Simulation summary

Pca2_1 ZrO₂ (001) slab in vacuum (8 cation layers), polar axis [001], substitutions of 2 F for one O, 2 per side per 27 Å², surfaces named by the polarization before relaxation by r2SCAN+rVV10 (remark: not checked against measurements; the film left that phase as it relaxed, and what it became depends on the search) => cation interlayer distance d_7,8, counted from the positive polar face 2.823 Å
Pca2_1 Hf₀.₅Zr₀.₅O₂ (100) slab in vacuum (8 cation layers), spontaneous polarization along c, Hf/Zr/Hf/Zr plane sequence, top and bottom surfaces each with 2 H₂O added per 26 Å² by r2SCAN+rVV10 (remark: not checked against measurements) => cation interlayer distance d_7,8, counted from the positive polar face 2.648 Å
Pca2_1 HfO₂ (101) slab in vacuum (8 cation layers), polar c axis, 36 Å² surface cell with 4 H₂O adsorbed per face and 1 H⁺ moved from the P+ face to the P− face by r2SCAN+rVV10 (remark: not checked against measurements) => cation interlayer distance d_7,8, counted from the positive polar face 1.782 Å